Calculations on a substitutional Cd impurity at the Al site (site 2 of 5) in Ga3Al5As8 [Pm, #6] (site fraction 1/10) with r²SCAN yield a lattice constant a of 8.075 Å, a lattice constant b of 4.001 Å, a lattice constant c of 11.45 Å, a mean distance from the doped site to its 4 nearest neighbours of 2.606 Å and a change in volume per atom of 1.226 %.

Calculations on Sr8BiSb5 [I-4, #82] with LAK yield a density of states within about 0.4 eV of the Fermi level of 0.716 states/eV per atom.

With r²SCAN, we obtain for TiTaAl4 [Cmcm, #63] a lattice constant a of 3.907 Å, a lattice constant b of 12.17 Å, a lattice constant c of 7.970 Å, a density of 5.902 g/cm³, a mean distance to the nearest neighbour of 2.715 Å and a shortest distance between two atoms of 2.704 Å.

With MS1, we obtain for a substitutional Y impurity at the Sr site (8-fold site) in Sr3IrO6 [P21/c, #14] (site fraction 1/12) (remark: not the ground state) a net spin moment of the cell of 11 μB and a largest spin moment on one atom of 1.537 μB.

Calculations on HfIr2Zn [Fm-3m, #225] with vdW-DF3-opt2 yield a density of states within about 0.2 eV of the Fermi level of 0.123 states/eV per atom.

With SevenNet-l3i5 (machine-learned potential), we obtain for AgAuSn [F-43m, #216] a longitudinal speed of sound in a polycrystal of 2.593 km/s, a transverse speed of sound in a polycrystal of 0.427 km/s and an elastic Debye temperature of 51.02 K.

With r²SCAN, we obtain for TiTaRu2Al4 [P4mm] a density of states within about 0.4 eV of the Fermi level of 0.585 states/eV per atom.

With HSE06, we obtain for a neutral Cd antisite on the Te site (site 4 of 4) in CdHg3Te4 [R3m, #160] (supercell of 32 atoms) a theoretical gap between filled and empty levels of 0.157 eV.

Calculations on a neutral Sb vacancy (site 3 of 7) in In2Ga3Al2Sb7 [Imm2, #44] (28-atom supercell, referenced to the pure elements) with r²SCAN yield a formation energy of 2.50 eV.

With LDA, we obtain for a 2D slab of Mn2SSe2 [R-3m, #166] (1 monolayer) a theoretical band gap of 0.00 eV.

Calculations on Si substituting for O in rock-salt CaO [Fm-3m] (1 in 16) with HSE06 yield a theoretical gap between filled and empty levels of 0.000 eV, a net spin moment of the cell of 2 μB and a largest spin moment on one atom of 0.529 μB.

Calculations on a neutral Zr vacancy in Zr3PtCu2Al3 [P31m, #157] (supercell of 27 atoms) with GGA-PBEsol yield a density of states within about 0.4 eV of the Fermi level of 0.649 states/eV per atom.

With r2SCAN+D4, we obtain for Ga2AlB2P5 [Cm, #8] an electron effective mass of 0.35 m_e.

With GGA-PBEsol, we obtain for a neutral Hf vacancy in HfTi3P2 [I4mm, #107] (supercell of 30 atoms) a density of states within about 0.4 eV of the Fermi level of 0.700 states/eV per atom.

Calculations on a substitutional O impurity at the C site (next to 3 Nb and 3 V) in TaNb4VC3 [P3m1, #156] (site fraction 1/12) with BEEF-vdW yield a density of states within about 0.4 eV of the Fermi level of 0.482 states/eV per atom.

Calculations on a neutral Ge antisite on the Ir site (4-fold site) in Y4Ir7Ge6 [Im-3m, #229] (supercell of 34 atoms) with HSE06 yield a density of states within about 0.4 eV of the Fermi level of 0.197 states/eV per atom.